DFT results

* reaction Ti(N(CH3)2)2Cl2* → Ti(N(CH3)2)Cl2* + N(CH3)2* on Si-terminated C54-TiSi2(111) precovered with 3.7 N(CH3)2 per nm², cell cross-section 1.36 nm^2: RPBE//rev-vdW-DF2 (remark: the barrier may be too high, as the path starts above the reactants' lowest state; the layer rearranges into a higher form than its reference, and a lower one may exist; it binds differently on the clean surface) coverage-induced shift of the transition-state energy from its clean-surface value, both relative to the gas phase 4.64 eV
* hydroxylated anatase TiO2(001), with 4.7 terminal OH per nm², surface Ti atom (bonded to 5 O, and to I of the adsorbate; 1.5 Å below the adsorbate-free surface's top heavy atom) beside reacted SiH2I2 (split into H2ISi (on O) and I (on Ti)), coverage 0.78 per nm²: r²SCAN ΔSCF on r²SCAN+rVV10 geometries (remark: its lab check passed, but had no case like this; the real surface's full reconstruction is left out; other products may be lower; less sure for a transition metal in a compound) Ti 2p3/2 relative binding energy (substrate line set to zero) -0.44 eV, initial-state part of BE(Ti 2p3/2) − BE(substrate Ti 2p3/2) -0.27 eV, Ti 2p3/2 final-state shift vs. the substrate line -0.17 eV
* a-In–Ga–Zn–O with cation ratio In:Ga:Zn = 2:3:1, In atom (bonded to 6 O; 3.99 Å from the defect) at an O vacancy holding one H (charge +1; as H on metal; the missing O was bonded to 2 In and 2 Ga; nearest metals Ga at 1.9 Å, Ga at 2.2 Å, In at 2.4 Å, In at 2.4 Å and Zn at 3.5 Å): r2SCAN meta-GGA (remark: not checked against measurements; a learned potential made the glass; without the cell's charged background, about 0.2 eV higher per unit of positive charge; with the core hole its sign may differ) ΔE$_{B}$(In 1s, initial state) with respect to the pristine-film In average -0.03 eV, defect-induced initial-state shift in the In 1s binding energy of the same atom 0.14 eV
* alpha-quartz germania, P at the Ge position paired with Hf at the Ge position, charge +1, C1 symmetry, local vibrational mode: the 2nd highest of 9, mainly a stretch of O-P: r2SCAN meta-GGA (remark: its lab check passed, but had no case like this) harmonic vibrational frequency 1091 cm^-1, harmonic wavenumber after ¹⁶O → ¹⁸O isotopic substitution of one oxygen atom 1.53 Å from the defect's phosphorus 1061 cm^-1
* 2H-phase MoTe$_{2}$ (P63/mmc) with 6.25% substitution of N for Te (dopant density 1.6×10²¹ cm⁻³), 3D bulk layered phase, charge-neutral ordered dopants, undoped r2SCAN+rVV10 cell, 3m dopant site: r²SCAN+rVV10 (remark: not checked against measurements) average N nearest-neighbor distance 1.988 Å, off-centre displacement of nitrogen 0.89 Å, mean bond distance between the atom to be replaced and its first neighbours in the perfect host crystal 2.722 Å
* bare amorphous InGaZnO4, F atom (bonded to C; F-C 1.33 Å; one of 3 alike) of intact adsorbed hexafluoroacetylacetone (enol), coverage 0.86 per nm²: r²SCAN ΔSCF on r²SCAN+rVV10 geometries (remark: not checked against measurements; one small patch, and a learned potential made the glass; at best metastable, as a reacted form is lower; a bond of the surface opens) core-level F 1s binding-energy shift (relative to F bonded to C in gaseous Hhfac, F-C 1.35 Å) -0.27 eV, initial-state part of the F 1s shift (relative to F bonded to C in gaseous Hhfac, F-C 1.35 Å) 0.51 eV, final-state (screening) part of the F 1s shift (relative to F bonded to C in gaseous Hhfac, F-C 1.35 Å) -0.78 eV
* initially bare Si(100), with buckled dimers (p(2×2)), then modified (added HF: 3.4 per nm²), recoil ejection of H from the surface, kick along the outward normal to the H atom, which has 1 H-Si bond to the surface and lies 0.08 Å below the highest atom, 1.18 nm² cell at 0 K: r2SCAN meta-GGA (remark: this method missed its lab check on differences between elements' cohesive energies) energy to remove a neutral H atom to infinity without relaxation 3.49 eV
* V_S–F complex near the a-HfO$_{2}$/1L-WS$_{2}$ interface, 1.5 Å from interface 1, on the WS$_{2}$ monolayer side: r²SCAN+rVV10 (remark: one site in one model; one charge is only metastable; includes a wider rearrangement of the stack; its depth differs with its charge; the same calculation in HSE06 missed its lab check) (-2/-3) charge transition level above the VBM of monolayer WS$_{2}$ 1.89 eV
* corundum-type gallium(III) oxide, Co at the Ga position: HSE06 hybrid DFT (remark: this charge state isn't settled) closest cobalt–oxygen distance, charge state -1 2.00 Å, magnitude of the Co displacement from its lattice site for defect charge -1 0.05 Å
* hexagonal La2O3 (space group P-3m1), Al on La's site next to Hf on La's site, in its lowest form at each charge: r2SCAN meta-GGA (remark: not checked against measurements) lowest principal elastic dipole moment at charge -1 and E$_{F}$ = E$_{v}$ (positive sign: defect expands the lattice) -14.5 eV, intermediate principal value of the elastic dipole tensor (positive = expansive) for charge state -1, Fermi level at the VBM -8.1 eV, highest elastic dipole principal value for the defect with charge -1, Fermi level at the top of the valence band (expansion positive) -2.0 eV
* (Li, B)-codoped ZnO in the rocksalt structure (8.33% and 8.33% of cation sites, respectively), zero stress, one Zn$_{40}$Li$_{4}$B$_{4}$O$_{48}$ special quasirandom structure (SQS): r2SCAN meta-GGA (remark: not checked against measurements) a-axis lattice parameter 4.268 Å
* S vacancy with 2 H atoms added near the interface between amorphous HfO$_{2}$ and monolayer MoS$_{2}$, 1.5 Å from interface 1, on the MoS$_{2}$ monolayer side: HSE06+D3(BJ) (remark: one site in one model; the passivant doesn't stay bonded at the defect; a broken-symmetry spin state; its depth differs with its charge) net spin moment, q = +1 1 μB, largest Hirshfeld-projected spin on any one atom, an Mo atom, charge state +1 0.63 μB
* zincite (zinc oxide), S$_{\mathrm{i}}$ migration, path: the lowest for long-range travel, charge 0: DFT (PBEsol) (remark: a rival form or path lies close; not checked against measurements) activation volume for migration (positive when the barrier increases with pressure) 0.6 Å3, strain derivative of the migration barrier for biaxial strain in the (001) plane (tensile positive) -32 meV/%, minimum strain derivative of the migration barrier over orientations, uniaxial stress along [100] (tensile strain positive) -29 meV/%, largest (most positive) strain coefficient of the migration energy among orientations, under uniaxial tension along [100] 33 meV/%
* a-In–Ga–Zn–O with cation ratio In:Ga:Zn = 3:1:1, O atom (bonded to 3 In and 1 Zn; 2.66 Å from the defect) at an O vacancy with one H 4.0 Å away (charge -1; as H on metal; the missing O was bonded to 2 In and 2 Zn; the metals nearest to the vacant site are Ga at 1.6 Å, In at 1.6 Å, Zn at 2.1 Å, Ga at 3.2 Å and Zn at 3.4 Å): r2SCAN meta-GGA (remark: not checked against measurements; a learned potential made the glass; it may ionize in a larger cell; metals trap two of the electrons, and in HSE06 such forms are almost never as stable as charge +1; without the cell's charged background, about 0.2 eV higher per unit of positive charge; with the core hole its sign may differ) ΔE$_{B}$(O 1s, initial state) with respect to the pristine-film O average -0.30 eV, defect-induced initial-state shift in the O 1s binding energy of the same atom -0.04 eV
* cubic yttria (space group Ia$\bar{3}$), Zr at the Y position paired with Al at the Y position, charge -1, on the Y site with 6 O at 2.25 to 2.33 Å, atom: Zr with 6 O at 2.01 to 2.23 Å, part of the defect: r²SCAN ΔSCF (remark: such values missed their lab check, which had only other elements) Zr 3d initial-state CLS vs. Zr_Y (q = +1) -0.62 eV
* iridium monosilicide (space group Pnma), vacancy-mediated Co diffusion, Si sublattice, paired with V_Si, lattice parameters b < a < c, rich limits at the elemental references or the onset of spontaneous vacancy formation, other compounds not considered: optB86b-vdW on r²SCAN geometries (remark: the same calculation in r2SCAN missed its lab check; an upper bound; diffusion in real samples may be far faster) activation energy for diffusion including vacancy formation in the iridium-rich limit 2.55 eV, activation energy for diffusion including vacancy formation in the silicon-rich limit 3.85 eV
* reaction AlH(CH3)2* → Al(CH3)2* + H* on Al-terminated γ-TiAl(110) precovered with 17.5 F per nm², cell cross-section 1.37 nm^2: harmonic transition-state theory on rev-vdW-DF2 (remark: this method missed its lab check on clean surfaces' barriers; the surface itself rearranges; an adsorbed state may be short-lived; it may split as it lands; the layer has a lower arrangement that the search missed; the barrier may be too high, as the path starts above the reactants' lowest state; the layer rearranges into a higher form than its reference, and a lower one may exist; the search may have missed a lower arrangement of the layer; may include a further rebuilding of the surface) lg(k$_{fwd}$/s⁻¹) at 200 °C 1.5, lg(k$_{fwd}$/s⁻¹) at 300 °C 3.5, lg(k$_{fwd}$/s⁻¹) at 400 °C 4.9
* a-In–Ga–Zn–O with cation ratio In:Ga:Zn = 4:1:1, Zn atom (bonded to 4 O at 1.97 to 2.08 Å), defect-free, melt-quenched sample 5: r2SCAN meta-GGA (remark: such values missed their lab check; a learned potential made the glass) ⁶⁷Zn NMR quadrupolar coupling parameter C_Q -13.6 MHz, η (EFG) 0.70
* LaF3(0001), ligand transfer F* + Al(C2H5)3 → C2H5* + AlF(C2H5)2, which hands C2H5 to a top La atom (originally bonded to 9 F), 1.33 nm² cell: rev-vdW-DF2//r²SCAN+rVV10 (remark: r2SCAN+rVV10 missed its lab check on barriers; a higher saddle may lie on the way; a lower path may exist) activation barrier relative to the adsorbed state 1.54 eV, energy of the transition state relative to the isolated reactants 0.19 eV, reverse barrier from the adsorbed products 0.38 eV, E$_{a}$,overall (largest rise from any state to a later one, incl. desorption) 2.20 eV
* gas-phase abstraction Rh(MeCp)(chd) + OH → Rh(cyclo[CH2CHCHCHCHCH])(MeCp) + H2O, chd: 1,3-cyclohexadiene: ωB97X-D3(BJ) bond length r(C–H) (reactant 1, reacting bond) 1.11 Å, MBO of the reacting C–H bond in reactant 1 0.94, net charge on the Rh atom in reactant 1 by Hirshfeld partitioning 0.33 e, Hirshfeld charge of the reaction-site C atom in the first reactant -0.08 e
* a-In–Ga–Zn–O with cation ratio In:Ga:Zn = 5:1:3, In atom (bonded to 6 O at 2.11 to 2.51 Å), defect-free, melt-quenched sample 6: HSE06 on r²SCAN geometries (remark: such values missed their lab check, which had only other elements; a learned potential made the glass; the sign means little, as η is near 1) QCC C_Q for In-115 208 MHz
* amorphous In-Zn oxide (In:Zn = 5:1), O atom (of those within 4 Å) whose 1s level changes most at an O vacancy holding one H (charge -1; with two electrons trapped on metals): r2SCAN meta-GGA (remark: such values missed their lab check; a learned potential made the glass; most sites may ionize in a larger cell; some sites aren't minima in HSE06; most sites are probably less stable than at charge +1) ¹⁷O C_Q magnitude (mean of 13 sites) 3.06 MHz, ¹⁷O NMR quadrupolar coupling magnitude abs(C_Q), lowest of 13 sites 0.80 MHz, largest absolute ¹⁷O quadrupole coupling constant C_Q among 13 sites 5.44 MHz, site-to-site variation in the absolute ¹⁷O quadrupole coupling constant C_Q (1σ, 13 sites) 1.22 MHz, mean abs(C_Q) of ¹⁷O over 4 sites coordinated by 3 In 3.85 MHz, mean abs(C_Q) of ¹⁷O over 7 sites coordinated by 4 In 2.57 MHz
* alpha-aluminum oxide, O vacancy paired with Ca at the Al position, charge state 0, total spin 1/2, approximate point group C1: DD-PBE0 on HSE06 geometries net unpaired spin on all aluminum atoms combined 0.53 electrons, net unpaired spin on all calcium atoms combined 0.18 electrons, net unpaired spin on all oxygen atoms combined 0.29 electrons
* the reaction Sc(Me-amd)Cp2* → Sc(CH3NC(CH3)NCH2)Cp2* + H* on Al/Sc-terminated Al3Sc(111) precovered with 2.0 (Cp) per nm², 2.03 nm² cell, Me-amd: N,N'-dimethylacetamidinate: harmonic transition-state theory on r²SCAN+rVV10//rev-vdW-DF2 (remark: the same calculation in rev-vdW-DF2 missed its lab check on clean surfaces' barriers; may be too fast, as any rise to the separated fragments isn't counted) lg(k$_{fwd}$/s⁻¹) at 200 °C 0.6, lg(k$_{fwd}$/s⁻¹) at 300 °C 2.5, lg(k$_{fwd}$/s⁻¹) at 400 °C 3.9
* bare monoclinic HfO2(-111), one impact of a neutral 25 eV Ar atom, incident at 30° from the normal, on a line that passes 0.55 Å from Hf 1.2 Å below the top and 1.68 Å from O 0.6 Å below the top, slab at 0 K, depths below the host's highest atom, negative above it: r²SCAN molecular dynamics (remark: one trajectory, not a mean) projectile depth position (t = 1.2 fs) -2.73 Å, projectile depth position (t = 7.1 fs) -2.16 Å, projectile depth position (t = 13 fs) -1.60 Å, projectile depth position (t = 18.9 fs) -1.04 Å, projectile depth position (t = 24.9 fs) -0.52 Å, projectile depth position (t = 30.2 fs) -0.24 Å
* amorphous In-Zn mixed oxide with a molar In-to-Zn ratio of 1:1, In atom (bonded to 6 O; 2.56 Å from the defect) at interstitial H (charge +1; as a hydroxyl; nearest metals In at 2.6 Å, In at 2.6 Å, In at 2.8 Å, Zn at 2.9 Å and Zn at 3.1 Å): r2SCAN meta-GGA (remark: not checked against measurements; a learned potential made the glass; without the cell's charged background, about 0.2 eV higher per unit of positive charge; with the core hole its sign may differ) ΔE$_{B}$(In 1s, initial state) with respect to the pristine-film In average 0.16 eV, defect-induced initial-state shift in the In 1s binding energy of the same atom 0.18 eV
* alpha-SnO (space group P4/nmm), vacancy of O next to interstitial H, charge +1, Cs but nearly D2d symmetry, local vibrational mode: the 2nd highest of 3: r2SCAN meta-GGA (remark: the H fills the vacancy; less sure, as it changed much in a smaller cell) KE(defect H)/KE(mode) 0.93, squared amplitude of the normalised mass-weighted eigenvector on one O atom at a distance of 2.61 Å from the defect H 0.03, squared amplitude of the normalised mass-weighted eigenvector on one O atom at a distance of 2.65 Å from the defect H 0.02, polar angle θ of the displacement relative to c (defect H) 88 °
* non-crystalline In$_{2}$O$_{3}$, In atom (bonded to 4 O at 1.99 to 2.15 Å), defect-free, melt-quenched sample 7: HSE06 on r²SCAN geometries (remark: such values missed their lab check, which had only other elements; a learned potential made the glass) QCC C_Q for In-115 314 MHz
* beta-silicon nitride, Si-on-N antisite defect paired with Al at the Si position, 3-coordinate N site, mean N–Si bond length 1.73 Å, spin-only moments 0 μB (charge +2) and 1 μB (charge +1): HSE06 hybrid DFT (remark: it has rearranged away from the named sites; one charge is never the lowest (negative U)) ΔQ in the one-dimensional configuration coordinate diagram (+2/+1) 4.42 amu^½ Å, ΔR$_{max}$ between charge states +2 and +1 0.54 Å
* MgZnO2 (Pmc21) with Ce on 12.5% of the Mg sites (2.6×10²¹ cm⁻³), ordered alloy, periodic array of neutral dopants, at the undoped r2SCAN lattice, no spin-orbit coupling: TASK on r²SCAN geometries (remark: the same calculation in HSE06 missed its lab check; the Fermi level is uncertain) Fermi energy measured from the top of the valence band 5.019 eV, blue shift of the absorption edge 1.260 eV
* titanium monosilicide (space group Pnma), Be at the Si position, rich limits from the elemental reference phases or the onset of spontaneous vacancy formation, neglecting secondary compound phases: RPBE on r²SCAN geometries (remark: not checked against measurements) solution energy of Be under Ti-rich conditions, relative to bulk Be -0.79 eV, solution energy of Be under Si-rich conditions, relative to bulk Be 0.69 eV
* SiMe3(NMe2) adsorbed on hydroxylated MgO(111), with 13.1 bridging OH per nm², coverage 1.09 per nm², intact: ωB97M-V//r²SCAN+rVV10 (remark: not checked against measurements) adsorption energy E$_{ads}$ (negative = exothermic) -0.67 eV